Simulation summary

SrCrRhO4 in Pnma by r2SCAN meta-GGA → largest atomic magnetic moment 2.40 Bohr magnetons, magnetization 0.00 T, magnetic energy difference ΔE = E_other − E_FM (lowest-energy other order) -9 meV per magnetic atom
orthorhombic PtCo2 in Immm by r2SCAN meta-GGA → largest atomic magnetic moment 2.10 Bohr magnetons, magnetization 1.35 T, unsigned degree of spin polarisation at E_F 71 %, magnetic energy difference ΔE = E_other − E_FM (lowest-energy other order) 125 meV per magnetic atom
hexagonal WVSe2S2 in P-6m2 by r2SCAN+rVV10 (remark: the magnetic order is undecided) → largest atomic magnetic moment 0.96 Bohr magnetons, unsigned degree of spin polarisation at E_F 20 %
La2Gd2Cu2TiO10 in P21/c by r2SCAN+U → largest atomic magnetic moment 6.84 Bohr magnetons, magnetization 0.00 T, magnetic energy difference ΔE = E_other − E_FM (lowest-energy other order) -78 meV per magnetic atom
cubic Co4HfYb in F-43m by r2SCAN meta-GGA → largest atomic magnetic moment 1.46 Bohr magnetons, magnetization 0.61 T, unsigned degree of spin polarisation at E_F 61 %, magnetic energy difference ΔE = E_other − E_FM (lowest-energy other order) 58 meV per magnetic atom
α-V2Cu3O8 by r2SCAN+U → largest atomic magnetic moment 0.72 Bohr magnetons, magnetization 0.00 T, magnetic energy difference ΔE = E_other − E_FM (lowest-energy other order) -5 meV per magnetic atom
CrAlSi in I4mm by r2SCAN meta-GGA (remark: the magnetic order is undecided) → largest atomic magnetic moment 1.28 Bohr magnetons, magnetization 0.00 T, unsigned degree of spin polarisation at E_F 0.00 %, magnetic energy difference ΔE = E_other − E_FM (lowest-energy other order) -3 meV per magnetic atom
orthorhombic W5O12F2 in Cmmm by r2SCAN meta-GGA → largest atomic magnetic moment 0.33 Bohr magnetons, magnetization 0.00 T, unsigned degree of spin polarisation at E_F 0.00 %, magnetic energy difference ΔE = E_other − E_FM (lowest-energy other order) -65 meV per magnetic atom
hexagonal GdCmCd4 in P6/mmm by r2SCAN meta-GGA → largest atomic magnetic moment 7.35 Bohr magnetons, magnetization 1.21 T, unsigned degree of spin polarisation at E_F 27 %, magnetic energy difference ΔE = E_other − E_FM (lowest-energy other order) 5 meV per magnetic atom
PaUTi in C2/m by r2SCAN meta-GGA → largest atomic magnetic moment 0.84 Bohr magnetons, magnetization 0.00 T, unsigned degree of spin polarisation at E_F 0.00 %, magnetic energy difference ΔE = E_other − E_FM (lowest-energy other order) -29 meV per magnetic atom
Fe5O8 in P43212 by r2SCAN+U → largest atomic magnetic moment 3.84 Bohr magnetons, magnetization 0.32 T, magnetic energy difference ΔE = E_other − E_FM (lowest-energy other order) -249 meV per magnetic atom
tetragonal NiZnCu2O4 in P4122 by r2SCAN+U → largest atomic magnetic moment 1.64 Bohr magnetons, magnetization 0.00 T, magnetic energy difference ΔE = E_other − E_FM (lowest-energy other order) -78.8 meV per magnetic atom
orthorhombic MnLaB4 in Cmmm by r2SCAN meta-GGA → largest atomic magnetic moment 2.68 Bohr magnetons, magnetization 0.00 T, unsigned degree of spin polarisation at E_F 0.00 %, magnetic energy difference ΔE = E_other − E_FM (lowest-energy other order) -56 meV per magnetic atom
rhombohedral Nd7Ba2P6 in R-3m by r2SCAN+rVV10 (remark: 4f moments left out) → largest atomic magnetic moment 0.23 Bohr magnetons, magnetization 0.00 T, unsigned degree of spin polarisation at E_F 0.00 %, magnetic energy difference ΔE = E_other − E_FM (lowest-energy other order) -10 meV per magnetic atom
rhombohedral Mn3LiGe2Te6 in R-3m by r2SCAN meta-GGA → largest atomic magnetic moment 4.36 Bohr magnetons, magnetization 0.16 T, unsigned degree of spin polarisation at E_F 53 %, magnetic energy difference ΔE = E_other − E_FM (lowest-energy other order) -53 meV per magnetic atom
rhombohedral Mn2Ba3O8 in R-3m by r2SCAN+U → largest atomic magnetic moment 1.53 Bohr magnetons, magnetization 0.00 T, magnetic energy difference ΔE = E_other − E_FM (lowest-energy other order) -2 meV per magnetic atom